First-principles data

Compound & Space group & System & Method & Remark & Result \\
\hline
amorphous Ta$_2$O$_5$ with 4.7 OH/nm² & - & reaction Ru(C6H6)(chd) → Ru(C6H6)* + chd (Ru(C6H6)(chd) = (benzene)(1,3-cyclohexadiene)ruthenium), 1.27 nm² cell, gas at 10 Pa & transition-state theory on optB88-vdW//r2SCAN+rVV10 & r2SCAN+rVV10 missed its lab check on sticking probabilities; a lower path may exist; one patch of a glass that a learned potential made; the saddle may be that of another motion; the slab has a lower form; with estimated vibrations & log k (base 10, k in s⁻¹) for the surface reaction from the adsorbed state at 250 °C -8.2 \\
diamond-cubic Ge & Fd-3m & Sn on Ge's site next to interstitial H, net spin 1 μB at charge 0 and 0 μB at charge -1 & DD-r2SCAN & one charge is never the lowest (negative U); such barriers missed their lab check, and real ones can be far lower & nonradiative electron capture barrier in the Marcus approximation, charge state 0 before capture 0.38 eV; non-radiative hole-capture barrier by Marcus theory, starting from charge state -1 0.04 eV \\
Sc-doped wurtzite GaN with Sc on 41.7% of cation sites & - & (0001) film at -1% biaxial strain, one quasi-random Ga28Sc20N48 cell, lowest unconstrained path found for polarization reversal in 48 formula units & LDA & not checked against measurements & polarisation switching barrier 78.5 meV per formula unit \\
gas-phase ion-pair formation e⁻ + Rh(MeCp)(C2H4)2 → Rh(MeCp)(C2H4)⁻ + C2H4⁺ + e⁻ & - & - & ωB97M-V//ωB97X-D3(BJ) & not checked against measurements & thermochemical reaction threshold ΔE(0 K) 10.83 eV \\
graphite(0001) & - & one impact of a neutral 48 eV Ar atom, incident along the normal, aimed at a point 0.1 Å from the middle of the widest gap between the top atoms, on a line that passes 1.32 Å from C at the top and 1.36 Å from C at the top, slab at 0 K, at the moment of the greatest force on the projectile & RPBE on r2SCAN geometries & not checked against measurements; one trajectory, not a mean & PE vs. resting slab + distant projectile 22.14 eV \\
Y-doped wurtzite GaN with Y on 4.17% of cation sites & - & stress-free, one quasi-random Ga46Y2N48 cell & HSE06 on r2SCAN+rVV10 geometries & this method missed its lab check & calculated energy band gap (counting any defect levels) 3.26 eV \\
first transition state in the aqueous cleavage of the Si-N bond of Si(NH2)2F-NHSiH3 (a cluster model of silicon nitride) by water & - & 2 further explicit waters, in pure water, associative path; at this point: Si-O forms & B3LYP-D4/C-PCM & - & length of the Si–N bond to the leaving group 1.721 Å; imaginary frequency magnitude 81 cm⁻¹; silicon–oxygen separation along the forming bond 2.455 Å; angle of the bond being formed to the leaving-group bond 81 ° \\
LaNi2Si & R-3m & r2SCAN structure & r2SCAN+SOC & - & specific Sharvin conductance, (0001) plane 0.367 ×10¹⁵ S/m²; specific Sharvin conductance, (10$\bar{1}$0) plane 0.734 ×10¹⁵ S/m²; specific Sharvin conductance, (11$\bar{2}$0) plane 0.717 ×10¹⁵ S/m²; specific Sharvin conductance, (10$\bar{1}$1) plane 0.732 ×10¹⁵ S/m² \\
gas-phase dissociative ionization e⁻ + Ir(Me-amd)(C2H4)2 → Ir(Me-amd)(C2H4) + C2H4⁺ + 2 e⁻ & - & Me-amd: N,N'-dimethylacetamidinato & ωB97M-V//ωB97X-D3(BJ) & not checked against measurements & thermochemical reaction threshold ΔE(0 K) 12.28 eV \\
gaseous Sn(SH)2 & - & name: bis(sulfanyl)tin & ωB97M-V//ωB97X-D3(BJ) & - & energy change of the cation on relaxation from the neutral geometry -0.24 eV; energy of the relaxed anion relative to the anion at the neutral geometry -0.29 eV \\
wurtzite GaN & P63mc & interstitial O, net spin 1 μB at charge +1 and 0 μB at charge 0 & HSE06 & the same atoms are lower as another defect & configuration-coordinate difference ΔQ between the q = +1 and q = 0 equilibrium geometries 3.56 amu^½ Å; largest atomic displacement between the +1 and 0 charge states 0.41 Å \\
isolated Pd⁰–Te⁰ atom pair & - & lowest electronic state found, relative to the separate atoms & scalar-relativistic ωB97M-V & not checked against measurements & energy relative to the separated atoms at R = 1.4 Å 44.85 eV; energy relative to the separated atoms at R = 1.5 Å 27.80 eV; energy relative to the separated atoms at R = 1.6 Å 16.78 eV; energy relative to the separated atoms at R = 1.8 Å 5.013 eV; energy relative to the separated atoms at R = 2 Å 0.203 eV; energy relative to the separated atoms at R = 2.2 Å -1.522 eV \\
reaction SiH2SiH2* → 2 SiH2* on Si-terminated C49-TiSi2(021) (axes a < c < b) & - & - & r2SCAN+rVV10//rev-vdW-DF2 & the same calculation in rev-vdW-DF2 missed its lab check; the saddle has no imaginary mode on a rigid slab; an earlier saddle may be higher & activation energy from the adsorbed reactant 0.87 eV \\
dissociation of adsorbed BBr into adsorbed B and Br on W(110) & - & - & optB88-vdW//rev-vdW-DF2 & the same calculation in rev-vdW-DF2 missed its lab check & activation energy from the adsorbed reactant 0.27 eV \\
amorphous ZrO2 between Pt(111) electrodes & - & model's only Zr atom bonded to five O in the amorphous ZrO2 in a stack & PBEsol on r2SCAN geometries & atoms' shifts narrowly missed their lab check; one small model of the interface; the shift's zero is unsure by a few tenths of an eV & initial-state Zr 3d binding-energy shift (relative to the mean line 3 to 5.5 Å from the metal in the amorphous ZrO2) -1.17 eV \\
isolated slab with 6 metal-atom layers built from bulk P21/c HfO$_2$ in the (100) orientation & - & with 3 H2O taken up on each face per 27 Å² cell & r2SCAN+rVV10 & not checked against measurements & E − E$_{ref}$ (ref.: bulk monoclinic P21/c with isolated H$_2$O at 0 K) -128.8 meV per cation \\
EtSH adsorbed on α-cristobalite SiO2(101) with 2.4 OSiMe3 and 2.4 OH per nm² & - & coverage 0.61 per nm², intact & HSE06-D3//r2SCAN+rVV10 & not checked against measurements; one of several forms of this termination & adsorption energy, negative when adsorption is favourable -0.57 eV \\
SiH3(NiPr2) adsorbed on amorphous InGaZnO4 with 6.9 OH per nm² & - & coverage 0.86 per nm², intact & RPBE-D3//r2SCAN+rVV10 & not checked against measurements; one small patch, and a learned potential made the glass; the surface is metastable, as it has a lower form & adsorption energy, negative when adsorption is favourable -0.86 eV \\
electron-impact polar dissociation of ReH gas to H⁻ + Re⁺ & - & - & B2GP-PLYP-D3(BJ)//ωB97X-D3(BJ) & not checked against measurements & thermochemical reaction threshold ΔE(0 K) 9.36 eV \\
4H-carborundum & - & nearest-neighbor N$_{C}$–H$_{i}$ pair, on the quasi-cubic site of C, net spin 0 μB at charge +2 and 1 μB at charge +1 & HSE06 & a lower electronic state was found; it has rearranged away from the named sites; one charge is never the lowest (negative U); the pair isn't bound at some charges; one vibration describes it poorly; from an extrapolated curve; such barriers missed their lab check, and real ones can be far lower & classical activation energy for electron capture at charge +2, from the CC diagram 0.02 eV; nonradiative electron capture barrier in the Marcus approximation, charge state +2 before capture 0.09 eV; non-radiative hole-capture barrier by Marcus theory, starting from charge state +1 0.00 eV \\
NiAl(110) (clean surface) & - & C atom (bonded to 3 H and Al; one of 2 alike) of intact adsorbed AlMe2Cl, coverage 1.08 per nm² & r2SCAN ΔSCF on r2SCAN+rVV10 geometries & its lab check passed, but had no case like this & Fermi-referenced C 1s XPS binding energy calibrated to a single measured peak 282.81 eV \\
Ge•(Si₂Ge) dangling bond near the relaxed Si$_{0.25}$Ge$_{0.75}$(001)/SiO$_2$ boundary & - & 1.4 Å into the Si0.25Ge0.75 from interface 1, total charge 0, reaction: Ge• + HF → Ge-F + H & RPBE & one path at one site in one model; the released atom ends up bonded, not free; not checked against measurements & forward reaction barrier 1.48 eV \\
4-atom Ta cluster on the clean buckled-dimer Si(100)-p(2×2) surface & - & unreacted with the surface & r2SCAN+rVV10 & this method missed its lab check; an atom lies within the surface; may include a change of the surface itself; the flat form isn't level & energy of the heaped or upright form less the flat-lying form 2.02 eV \\
Si(100)-(2×1), with one H on each dimer atom versus amorphous SiO2 with 4.1 OH per nm² & - & initial uptake of Ge2H6 with no inhibitor, precursor at 10 Pa & transition-state theory on ωB97M-V//r2SCAN+rVV10 (no better than guessing on published processes) & r2SCAN+rVV10 missed its lab check on sticking probabilities; first steps on ideal surfaces, not a film's selectivity; one patch of a glass that a learned potential made; the slab has a lower form; this approach missed its lab check on selectivity & log10 uptake rate ratio (H-terminated Si/SiO$_2$) at 400 °C -5.7; log10 uptake rate ratio (H-terminated Si/SiO$_2$) at 500 °C -4.8; log10 uptake rate ratio (H-terminated Si/SiO$_2$) at 600 °C -4.2 \\
GaN (wurtzite), Zn content 12.5% and W content 4.17% of cation sites & - & stress-free, one quasi-random Ga40Zn6W2N48 cell & r2SCAN+rVV10 & - & effective coordination number of nitrogen 3.9; average bond length l$_{av}$ of N 1.948 Å \\
zincblende Al$_{0.67}$Sc$_{0.33}$N containing substitutional Mg (2.08 at.%, cation basis) and O (2.08 at.%, anion basis) & - & stress-free, one quasi-random Al31Sc16MgN47O cell & r2SCAN+rVV10 & not checked against measurements & total energy relative to the wurtzite structure 108.0 meV per formula unit \\
amorphous oxide of Ga and Zn in the atomic ratio 1:5 & - & Zn atom (bonded to 3 O; to 4 O without the defect; 3.64 Å from the defect) at interstitial H (charge -1; as a hydroxyl; nearest metals Zn at 2.4 Å, Zn at 2.4 Å, Zn at 2.6 Å, Zn at 2.6 Å and Zn at 3.3 Å) & HSE06 on r2SCAN geometries & such values missed their lab check; a learned potential made the glass; it may ionize in a larger cell; metals trap two of the electrons, and in HSE06 such forms are almost never as stable as charge +1; includes a lasting rearrangement of the glass & C_Q(⁶⁷Zn) 20.3 MHz \\
appearance of O⁺ from gaseous RuO$_2$Cl$_2$ under electron impact (co-products: RuOCl$_2$ + 2 e⁻) & - & - & ωB97M-V//ωB97X-D3(BJ) & not checked against measurements; a ground state's spin is unsure & thermochemical reaction threshold ΔE(0 K) 17.17 eV \\
fragmentation of adsorbed Ru(PF$_3$)$_3$ into Ru(PF$_3$)$_2$ and PF$_3$ adspecies on Al-terminated RuAl(100) & - & - & optB88-vdW//rev-vdW-DF2 & the same calculation in rev-vdW-DF2 missed its lab check; the barrier may be too low, as DFT didn't follow the whole path & activation energy from the adsorbed reactant 1.16 eV \\
gaseous ScMe2(OH)⁺ & - & doublet, cation of: hydroxodimethylscandium & ωB97X-D3(BJ) & - & Hirshfeld spin pop. per CH3 ligand (max) 0.83; sum of Hirshfeld spin populations on O and H of the hydroxo ligand 0.00 \\
K2Ni12As7 & P-6 & r2SCAN structure & LAK + Boltzmann transport with a constant mean free path & the same calculation in r2SCAN missed its lab check; the mean Hall coefficient's sign depends on the scattering that is assumed; so anisotropic that a polycrystal's value can lie far from the mean & ordinary R$_H$ (B ∥ a, B → 0, 295 K) -2.63 ×10⁻¹⁰ m³/C; weak-field ordinary Hall constant at 295 K for a c-axis field (positive if hole-like) 3.64 ×10⁻¹⁰ m³/C; ordinary ⟨R$_H$⟩ (295 K, B → 0, orientation average) -0.539 ×10⁻¹⁰ m³/C \\
aqueous [Ru(C3H2O4)2(H2O)2]⁻ & - & octahedral, doublet, ligand bound by 4 carboxyl O; ligand, in any protonation state: malonate & ωB97M-V/SMD//B3LYP-D4 with no outer waters & - & smallest Ru–O_carboxyl WBI 0.43; highest Ru–O(carboxyl) Wiberg bond order 0.47; Wiberg bond index for Ru–O(aqua) 0.29 \\